delafossite AgInO2 in R-3m, (11-20) surface, 9.9 Å film by LAK (remark: doubtful: it includes the strain energy of another functional's geometry) -> γ_surf 1.06 J m-2
corundum-type In2O3 in R-3c, (0001) surface, 4.9 Å film by DFT (PBE) -> γ_surf 1.07 J m-2
CuPt-ordered AlAs2Ga, (11-20) facet, 8.0 Å thick by revPBE+D3(BJ) (remark: doubtful: it includes the strain energy of another functional's geometry) -> γ_surf 1.05 J m-2
coloradoite (HgTe), (110) facet, 6.9 Å thick by PET-OMat-S (machine-learned potential) -> γ_surf 0.12 J m-2